DFT results

N replacing O near the interface between an Al2O3 overlayer and Al0.25Ga0.75N(0001), 1.7 Å into the amorphous Al2O3 from interface 2, the N face, (000-1), of Al0.25Ga0.75N against Al2O3, at a site bonded to 3 Al, Fermi level at the VBM of Al0.25Ga0.75N, against N2 molecules and O2 molecules
functional: r²SCAN
remark: one site in one model; includes a wider rearrangement of the stack; not converged with the cell's size; not checked against measurements
defect formation energy in charge state +2: 4.95 eV

interstitial B near the interface of HfO2/SiO2 on Si(001) (model 2), 0.0 Å into the amorphous SiO2 from interface 3, the second interface of SiO2 with HfO2, bonded to 2 O at charge +3, bonded to 2 Hf + 1 O at charge -1, Fermi level at the VBM of Si, against α-rhombohedral B
functional: HSE
remark: one site in one model; not checked against measurements
defect formation energy in charge state 0: 3.40 eV

Ti(CH3)Cp2 adsorbed on N/Ti-terminated TiN(100)
functional: r2SCAN+rVV10//rev-vdW-DF2
remark: the same calculation in rev-vdW-DF2 missed its lab check
formation energy referenced to solid Ti and gas-phase CH4 and H2: 10.54 eV

CH3CHOH on I/Mo(110) at an I precoverage of 5.3 atoms/nm², periodic surface cell of 1.12 square nanometres
functional: r2SCAN+rVV10//rev-vdW-DF2
remark: the same calculation in rev-vdW-DF2 missed its lab check on clean surfaces; the layer rearranges into a higher form than its reference, and a lower one may exist
reaction energy to form it from the gases CH4, H2O and H2: 1.97 eV
change in adsorbate binding energy from the clean surface (positive = weakened, negative = strengthened): 0.93 eV

SiCl2N(CH3)2 adsorbed on Si/Ti-terminated Ti5Si3(0001)
functional: rev-vdW-DF2
remark: this method missed its lab check; the program warned about an electronic state
formation energy relative to CH4(g), NH3(g), SiH4(g), HCl(g) and H2(g): -3.37 eV

O_i point defect near the interface of a-HfO2 on a-Al2O3, 3.2 Å into the amorphous HfO2 from interface 2, bonded to 1 Al + 1 Hf + 1 O at charge +2, bonded to 1 Al + 2 Hf at charge -2, Fermi level at the VBM of amorphous HfO2, against O2 molecules
functional: HSE
remark: one site in one model; its depth differs with its charge; not checked against measurements
defect formation energy in charge state -2: 4.49 eV

near-interfacial H_i defect in a heterostructure of HfO2/SiO2 on Si0.75Ge0.25(001) epitaxially strained to Si, 0.6 Å into the Si0.75Ge0.25 from interface 1, the upper (001) face of Si0.75Ge0.25 against SiO2, bonded to 2 Si at charge +1, bonded to 1 Si at charge -1, Fermi level at the VBM of Si0.75Ge0.25, against H2 molecules
functional: r²SCAN
remark: one site in one model; its rebonding leaves an atom further out short of a bond; not checked against measurements
defect formation energy in charge state -1: 1.35 eV

CH2OH on (111)-oriented iridium with a preadsorbed MeCp density of 1.9 × 10¹⁴ cm⁻², periodic surface cell of 1.61 square nanometres
functional: RPBE//rev-vdW-DF2
remark: the same calculation in rev-vdW-DF2 missed its lab check on clean surfaces
reaction energy to form it from the gases CH4, H2O and H2: 1.91 eV

Mo(HI)NI on Mo/N-terminated β-Mo2N(001)
functional: RPBE//rev-vdW-DF2
remark: the same calculation in rev-vdW-DF2 missed its lab check; some starts fell apart, so it may be short-lived
reaction energy to form it from solid molybdenum and gaseous HI, NH3 and H2: -0.08 eV

cyclo[CH(SiH)CHCHCHCH] adsorbed on Si-terminated HfSi(210) (axes b < c < a)
functional: RPBE//rev-vdW-DF2
remark: the same calculation in rev-vdW-DF2 missed its lab check
reaction energy to form it from the gases SiH4, CH4 and H2: 6.43 eV

HCOO on (0001)-oriented ruthenium with a preadsorbed MeCp density of 1.9 × 10¹⁴ cm⁻², periodic surface cell of 1.59 square nanometres
functional: r2SCAN+rVV10//rev-vdW-DF2
remark: the same calculation in rev-vdW-DF2 missed its lab check on clean surfaces
reaction energy to form it from the gases H2O, CH4 and H2: 0.47 eV

O vacancy in amorphous In–Ti–O with a cation ratio In:Ti of 5:1, 5-site average, 2 In + 1 Ti around O, EF = E_CBM, chemical potential from ½O2
functional: HSE
remark: a learned potential made the glass; not checked against measurements; single trapped electrons weren't searched, and may be lower in hybrids
formation energy in charge state +2: 2.76 eV